Formula & Symmetry & Functional & Remark & Magnetic moment [μB/atom] \\
\hline
orthorhombic TlSrCl$_3$ & Pnma, No. 62 & r²SCAN+rVV10 & - & 0.0 \\
tetragonal Cu$_{16}$Cd$_7$CrO$_{32}$ & I$\bar{4}$, No. 82 & r²SCAN+U & the magnetic order is undecided & 0.1 \\